Computed values

Formula  Symmetry  System  Method  Result
CaTi4O8  P-1  -  r2SCAN+U+rVV10  magnetic moment 0.00 Bohr magnetons per atom
Sn2Nb2O7  Iba2  -  r2SCAN meta-GGA  volume 14.4 Å^3/atom
BaNb16V9Cr12Si8  P-6m2  -  r2SCAN meta-GGA  volume 15.4 Å^3/atom
Sc7TiP8  Fm-3m  -  r2SCAN meta-GGA  bulk modulus K 108 GPa
NaMn15Se15At  C2  -  HSE06 hybrid DFT  E_form -1.03 eV/atom
Li2Ag2Zn2GeSiO8  P2_1  -  derived from HSE06, and from the study of doping limits (r2SCAN, against HSE06's band edges)  width of the Fermi-level window between the doping limits 0.92 eV
HfTa2Co9  R-3m  -  r2SCAN meta-GGA  magnetic moment 0.56 Bohr magnetons per atom
CsNb3SnSb2  P-3m1  -  r2SCAN+rVV10  magnetic moment 0.00 Bohr magnetons per atom
Ca3Ga2As2S2  P6_3/mmc  -  r2SCAN meta-GGA  E_form -1.52 eV/atom
Sc3GeN2  P6_3/mmc  -  r2SCAN meta-GGA  magnetic moment 0.00 Bohr magnetons per atom
Sc3CO2  C2/m  -  r2SCAN meta-GGA  bulk modulus K 179 GPa
Mg2Cd2TeSe3  C2  -  r2SCAN+rVV10  volume 28.7 Å^3/atom
Ba4Ag3Si20 clathrate  -  -  r2SCAN meta-GGA  ρ 4.11 g cm⁻³; formation energy ΔEcp relative to the most competing phases 12 meV atom⁻¹; E_coh per atom 4.30 eV/atom; total density of states (TDOS) at EF 0.37 per eV per atom
Mn4Al3Sn  P4/nmm  -  r2SCAN meta-GGA  volume 16.0 Å^3/atom
TaVO4  Cmmm  -  r2SCAN meta-GGA  magnetic moment 0.00 Bohr magnetons per atom
ordered In0.5Al0.5S  C2/c  carriers: holes  HSE06 with spin-orbit coupling where it matters, averaged at 300 K, over all directions  ⟨mh*⟩ (HSE06) 0.92 m₀